Simulation summary

compound & symmetry & case & method & result \\
\hline
monoclinic WO3 & P21/c & +1% uniaxial strain along [100] & PET-OMAD-S (machine-learned potential) & strain energy 1.588 meV per atom; longitudinal stress in uniaxial tension (+) or compression (−) 0.671 GPa \\
CoZrH2 & No. 65 & - & PET-OMat-S (machine-learned potential) & Voigt–Reuss–Hill shear modulus 67.78 GPa; Hill Young's modulus EH 177.2 GPa; νH 0.307; isotropic aggregate VP 5.829 km/s; transverse wave speed cT in a polycrystalline solid 3.075 km/s; θD from elastic constants 495.5 K \\
Na2LiCoF6 & P21/c & - & PBE+U & enthalpy of formation -2.77 eV atom⁻¹ \\
Sb3AsSe3 & No. 160 & fixed Tl3AsSe3 cell & GGA-PBEsol & mean nearest-neighbour (NN) spacing 2.489 angstrom; mean bond length between the Sb site and its 14 nearest neighbours 3.670 angstrom \\